First-principles data

Compound, Symmetry, Functional, "Volume in a learned potential, at its own relaxed structure [Å³ per atom]", "Formation energy in a learned potential, at its own relaxed structures [eV per atom]", "Energy above rivals in a learned potential, at its own relaxed structures [meV per atom]"
silicon ditelluride (SiTe2), Ibam, "the learned potential PET-MAD, at its own relaxed structure and not DFT's", 37.39, -0.105, 22
ZrTi2Ni3As, Cmcm, "the learned potential PET-OMATPES, at its own relaxed structure and not DFT's", 14.67, -0.487, 253
Ba2NiAs2, Ibam, "the learned potential PET-OMATPES, at its own relaxed structure and not DFT's", 28.96, -0.998, 115
Ru2NiCuO6, P21, "the learned potential PET-OMATPES, at its own relaxed structure and not DFT's", 10.05, -1.033, 43
Al2Ge3, P-3m1, "the learned potential PET-MAD, at its own relaxed structure and not DFT's", 22.17, 0.056, 56
ZrGaBiO5, P21/c, "the learned potential PET-MAD, at its own relaxed structure and not DFT's", 14.00, -2.357, 115
Sc6Ge, P-6, "the learned potential PET-MAD, at its own relaxed structure and not DFT's", 23.20, -0.275, 83
Ho4TcGe, P4/nmm, "the learned potential PET-OMat, at its own relaxed structure and not DFT's", 24.87, -0.259, 160
HfFeAs2, Pnma, "the learned potential PET-OMATPES, at its own relaxed structure and not DFT's", 18.30, -0.506, 129
TaCu2O4, P-1, "the learned potential PET-MAD, at its own relaxed structure and not DFT's", 13.14, -1.791, 67
CaBi, P63/mmc, "the learned potential PET-MAD, at its own relaxed structure and not DFT's", 34.80, -0.938, -13
Co2Si3, P-3m1, "the learned potential PET-OMATPES, at its own relaxed structure and not DFT's", 11.71, -0.377, 66